Simulation summary

r2SCAN run on BiAlO3, (001) film, about 10 Å thick (on the ordered crystal's own axes), with Y for the outermost Bi finished: calculated lowest direct band-gap energy E_dir = 3.607 eV
N12 run on MoWGe2Si2 (space group No. 38) (remark: doubtful: it includes the strain energy of another functional's geometry) finished: mixing enthalpy with respect to Fmm2 WGeSi and Fmm2 MoGeSi = -2.442 meV atom⁻¹
r2SCAN+rVV10 run on TcCl3 (space group No. 166) finished: formation energy = -0.98 eV atom⁻¹
SCAN+rVV10 run on Ga5Al3Sb8 (space group Cmm2), As substituting for Sb (next to 3 Al and 1 Ga), 1 in 16 (remark: doubtful: it includes the strain energy of another functional's geometry) finished: substitutional energy = -0.52 eV
PBEsol+DMFT run on BaSi4O9 (space group No. 188), Cu replacing Si (CuSi) (6-fold site), 1 in every 8 substituted finished: maximum PM-phase persistent d-shell moment = 0.613 μ_B, largest unscreened (instantaneous) d-shell local moment = 1.067 μ_B
r2SCAN+SOC run on Pt2B (010) surface (space group No. 58), 13.9 Å thick finished: work function = 5.05 eV
r2SCAN+SOC run on Y2ScTe2 (space group No. 127) finished: average DOS within approximately ±0.4 eV of the Fermi level = 0.878 states/eV per atom
PBEsol run on FeCo3Pd2 (space group P-3m1) (remark: without LO-TO splitting) finished: highest Γ-point phonon frequency = 272 cm-1
HSE06 run on Rh2Pd (space group I4/mmm), (100) surface, 6.7 Å film finished: work function = 4.70 eV
r2SCAN run on TaNb7 (space group No. 139), neutral Nb-on-Ta antisite defect (NbTa), calculated in a cell of 32 atoms finished: average outward displacement of the defect's nearest neighbors = -0.006 angstrom, maximum atomic displacement in the host lattice = 0.022 angstrom
r2SCAN run on Nb2C (space group Pnma), B substituting for C, 1 in 8 finished: average DOS within approximately ±0.4 eV of the Fermi level = 0.512 states/eV per atom
r2SCAN run on Ni2VS4 (space group No. 74), Fe replacing Ni (Fe(Ni)) (4-fold site), 1 in every 8 substituted (remark: doubtful) finished: average DOS within approximately ±0.4 eV of the Fermi level = 0.493 states/eV per atom, spin polarisation in the vicinity of the Fermi level = 19.07 %, total spin moment per cell = 7.602 μ_B, highest spin moment of any atom = 2.051 μ_B